{"compound": "tetragonal Ca₃SbBrCl₂", "space_group": "P4/mmm", "method": "BEEF-vdW", "frequency of the lowest Γ-point optical mode (negative values denote imaginary frequencies) [cm⁻¹]": 43.96}
{"compound": "tetragonal Sc₅Ag₄Si", "space_group": "P4/mmm", "method": "GGA-PBEsol", "frequency of the lowest Γ-point optical mode (negative values denote imaginary frequencies) [cm⁻¹]": 39.32}
{"compound": "rhombohedral NbSi₃C₄", "space_group": "R3m", "method": "SevenNet-l3i5 (machine-learned potential)", "frequency of the lowest Γ-point optical mode (negative values denote imaginary frequencies) [cm⁻¹]": 93.19}
{"compound": "C2H6N10S2", "space_group": "P-1", "system": "at 1.5 GPa", "method": "HSE06+D3(BJ)", "frequency of the lowest Γ-point optical mode (negative values denote imaginary frequencies) [cm⁻¹]": 99.78}
{"compound": "Li2MoO4", "space_group": "Fd-3m", "method": "SevenNet-l3i5 (machine-learned potential)", "frequency of the lowest Γ-point optical mode (negative values denote imaginary frequencies) [cm⁻¹]": 108.9}
{"compound": "orthorhombic Pb₄TiRuO₈", "space_group": "Cmmm", "method": "MACE-MPA-0 (machine-learned potential)", "frequency of the lowest Γ-point optical mode (negative values denote imaginary frequencies) [cm⁻¹]": -78.58}
{"compound": "rhombohedral Mg₄Zn₃Se₅Te₂", "space_group": "R3m", "method": "SevenNet-l3i5 (machine-learned potential)", "frequency of the lowest Γ-point optical mode (negative values denote imaginary frequencies) [cm⁻¹]": -38.36}
{"compound": "tetragonal PbHg₂ZnTe₄", "space_group": "I4̄", "method": "SG4", "frequency of the lowest Γ-point optical mode (negative values denote imaginary frequencies) [cm⁻¹]": 15.15}
{"compound": "monoclinic TaTi₅C₂", "space_group": "Pm", "method": "PET-OMat-S (machine-learned potential)", "frequency of the lowest Γ-point optical mode (negative values denote imaginary frequencies) [cm⁻¹]": 33.47}
{"compound": "monoclinic Mg₆TeSe₅", "space_group": "C2/m", "method": "GGA-PBEsol", "frequency of the lowest Γ-point optical mode (negative values denote imaginary frequencies) [cm⁻¹]": 69.24}
{"compound": "tetragonal ScCr₂Si₂", "space_group": "I4/mmm", "method": "MACE-MPA-0 (machine-learned potential)", "remark": "not the ground state", "frequency of the lowest Γ-point optical mode (negative values denote imaginary frequencies) [cm⁻¹]": -61.80}
{"compound": "rhombohedral Zn₂V₃MnO₈", "space_group": "R3̄m", "method": "MACE-MPA-0 (machine-learned potential)", "frequency of the lowest Γ-point optical mode (negative values denote imaginary frequencies) [cm⁻¹]": -211.3}
{"compound": "tetragonal Ru₅CuGa₄", "space_group": "P4/mmm", "method": "PET-OMat-S (machine-learned potential)", "frequency of the lowest Γ-point optical mode (negative values denote imaginary frequencies) [cm⁻¹]": 67.48}
{"compound": "Ta3Ti4", "space_group": "I4/mmm", "method": "MACE-MPA-0 (machine-learned potential)", "remark": "doubtful: it relaxed to a cell whose proportions differ from the given one's by over 8%", "frequency of the lowest Γ-point optical mode (negative values denote imaginary frequencies) [cm⁻¹]": 40.21}
{"compound": "Cu2InGa4", "space_group": "C2/m", "method": "PET-MAD-S 1.6 (machine-learned potential)", "frequency of the lowest Γ-point optical mode (negative values denote imaginary frequencies) [cm⁻¹]": 50.37}
{"compound": "trigonal PbSn₂S₃", "space_group": "P3̄m1", "system": "at the lattice parameters of PbSn₂Se₃", "method": "PET-OMat-S (machine-learned potential)", "frequency of the lowest Γ-point optical mode (negative values denote imaginary frequencies) [cm⁻¹]": -98.27}